* β-Si3N4(0001) with 6.0 NH2 and 6.0 NH per nm², etch step (*N)2GeF2 + HF(g) + H2O(g) → (*N)GeF3···*NH + H2O(g) (HF adding across the Ge-N back bond, with H2O as the proton's relay; once the site has reacted with 1 HF; Ge in place of the reacting Si atom; the site also has a dative bond to *NH2), 1.50 nm² cell: rev-vdW-DF2//r2SCAN+rVV10 (remark: r2SCAN+rVV10 missed its lab check on barriers) E(TS) − E(separated reactants) -0.52 eV, backward barrier from the surface-bound products 0.53 eV
* SiO2 glass, reaction Si-O + H2O → Si-OH + H-O of one molecule with one Si-O bond, typical-bond average, N = 3: PBE0-D3(BJ) on r2SCAN+rVV10 geometries (remark: barely checked against measurements; a learned potential made the glass; probably about 0.2 eV too low, to judge by coupled cluster on molecules) saddle-point energy (isolated molecule + pristine glass taken as zero) 1.33 eV, activation energy relative to the molecule's lowest-energy state next to the bond 1.67 eV
* amorphous Al2O3 with 7.2×10¹⁴ OH/cm², reaction O-H* + Hf(NMe2)4 → O-Hf(NMe2)3* + HNMe2 (Hf(NMe2)4 = tetrakis(dimethylamido)hafnium) at a full inhibitor layer of acetylacetone (enol) (bound by Hacac + OH* → C5H7O2* + H2O; 3.6 per nm²), less one molecule per cell,, 1.11 nm² periodic slab model: rev-vdW-DF2//r2SCAN+rVV10 (remark: not checked against measurements; an unconfirmed saddle; one patch of a glass that a learned potential made; the slab has a lower form) apparent barrier (transition state vs. separated reactants) 0.89 eV, reaction barrier from the adsorbed state 1.50 eV
* pristine Ru(0001), reaction Hf(NMe2)4 → C8H23HfN4* + H* (by C-H scission; Hf(NMe2)4 = tetrakis(dimethylamido)hafnium) at a full inhibitor layer of isopropanol (bound by iPrOH → C3H7O* + ½ H2; 3.8 per nm²), less one molecule per cell,, 1.57 nm² periodic slab model: rev-vdW-DF2//r2SCAN+rVV10 (remark: not checked against measurements; the inhibitors move aside, over an unknown barrier) apparent barrier (transition state vs. separated reactants) -0.19 eV, reaction barrier from the adsorbed state 0.12 eV, inhibitor-induced shift in transition-state energy (inhibited minus uninhibited surface, each at its best site) 2.65 eV
* bare TiN(100), reaction Ru(EtCp)(dmpd) → Ru(EtCp)* + dmpd* (Ru(EtCp)(dmpd) = (2,4-dimethylpentadienyl)(ethylcyclopentadienyl)ruthenium) at a full inhibitor layer of ethanol (bound by EtOH → C2H5O* + ½ H2; 6.7 per nm²), 1.78 nm² cell: rev-vdW-DF2//r2SCAN+rVV10 (remark: not checked against measurements; a surface atom is drawn up, over an unknown barrier; from a constrained structure, not a true saddle) apparent barrier (transition state vs. separated reactants) 7.11 eV, reaction barrier from the adsorbed state 7.59 eV, inhibitor-induced shift in transition-state energy (inhibited minus uninhibited surface, each at its best site) 6.74 eV
* amorphous HfO2 with 6.7 OH per nm², reaction [C6H5N]H* + HfCp(NMe2)3 → [C6H5N]Hf(C5H5)(NMe2)2* + HNMe2 (HfCp(NMe2)3 = (cyclopentadienyl)tris(dimethylamido)hafnium) at a full inhibitor layer of aniline (bound by aniline + OH* → C6H6N* + H2O; 4.2 per nm²), less one molecule per cell,, 1.19 nm² cell: HSE06-D3(BJ)//r2SCAN+rVV10 (remark: not checked against measurements; an unconfirmed saddle; one patch of a glass that a learned potential made) apparent barrier (transition state vs. separated reactants) 0.89 eV, reaction barrier from the adsorbed state 1.79 eV
* pristine W(110), reaction MoCl5 → MoCl4* + Cl* at a full inhibitor layer of (dimethylamino)dimethyl(octyl)silane (bound by SiMe2(nOct)(NMe2) → SiC11H26N* + CH3*; 1.3 per nm²), less one molecule per cell,, 1.48 nm² periodic slab model: r2SCAN+rVV10 (remark: not checked against measurements; from a constrained structure, not a true saddle; other bonds change too; the inhibitors move aside, over an unknown barrier) apparent barrier (transition state vs. separated reactants) -6.39 eV, reaction barrier from the adsorbed state 0.46 eV, inhibitor-induced shift in transition-state energy (inhibited minus uninhibited surface, each at its best site) 0.37 eV